PET-MAD-S 1.6 (machine-learned potential) predicts that the (110) surface of Pd2InGa [P4/mmm] (6.5 Å film) has a specific surface energy of 0.9 J/m2.